Computed values

According to DFT-r2SCAN, NaCr₂RhO₈ (C2/m, #12) has a magnetic moment of 0.00 μB per atom.
According to DFT-r2SCAN, Y₂Pt (Cmc2₁, #36) has a magnetic moment of 0.00 μB per atom.
At the DFT-r2SCAN level, La6Fe2Zn (Immm) shows a magnetic moment of 0.02 μB per atom.
At the r2SCAN+rVV10 level, K₃PaZr₂Te₆ (C2/m, #12) shows a magnetic moment of 0.00 μB per atom.
According to DFT-r2SCAN, CuNiFe₂Cr₈S₁₆ (R3m, #160) has a magnetic moment of 0.46 μB per atom.
According to DFT-r2SCAN, CrMn₂Fe₄ (P1, #1) has a magnetic moment of 1.93 μB per atom.
According to r2SCAN+U, Cr₃TeO₈ (P6₃mc, #186) has a magnetic moment of 0.67 μB per atom.
According to r2SCAN+U, Y₂MgVO₆ (R3̄, #148) has a magnetic moment of 0.10 μB per atom.
According to DFT-r2SCAN, CeAu4Si2 (Cmmm) has a magnetic moment of 0.15 μB per atom.
At the DFT-r2SCAN level, CrPd₃Au₂ (Cmmm, #65) shows a magnetic moment of 0.00 μB per atom.
According to r2SCAN+U+rVV10, NpVI6 (P-31m) has a magnetic moment of 0.00 μB per atom.
At the r2SCAN+U level, CrTaO₄ (C2/m, #12) shows a magnetic moment of 0.00 μB per atom.
At the DFT-r2SCAN level, Ti₂CoIr₉ (P4/mmm, #123) shows a magnetic moment of 0.00 μB per atom.
At the r2SCAN+U level, K₃USi₂O₈ (P3̄m1, #164) shows a magnetic moment of 0.07 μB per atom.
According to DFT-r2SCAN, VRu₆Si₅ (Cmmm, #65) has a magnetic moment of 0.00 μB per atom.
According to r2SCAN+rVV10, Cs2PbNp2Se6 (C2/m) has a magnetic moment of 0.00 μB per atom.
According to DFT-r2SCAN, Zr₂FeIr₃Si₄ (P4̄m2, #115) has a magnetic moment of 0.00 μB per atom.
According to r2SCAN+U, CoIn₂NpO₈ (C2/m, #12) has a magnetic moment of 0.00 μB per atom.
According to DFT-r2SCAN, NiPt₃Ge (Pnma, #62) has a magnetic moment of 0.00 μB per atom.
According to DFT-r2SCAN, Ni₆Cu₂N (Fm3̄m, #225) has a magnetic moment of 0.00 μB per atom.
According to r2SCAN+rVV10, NiMnSe2 (P-4m2) has a magnetic moment of 0.75 μB per atom.
At the DFT-r2SCAN level, TiTaCo (Fmmm) shows a magnetic moment of 0.07 μB per atom.
At the DFT-r2SCAN level, La₄Pt (I4/m, #87) shows a magnetic moment of 0.00 μB per atom.
At the DFT-r2SCAN level, La₂VPt₃Si₄ (P4̄m2, #115) shows a magnetic moment of 0.00 μB per atom.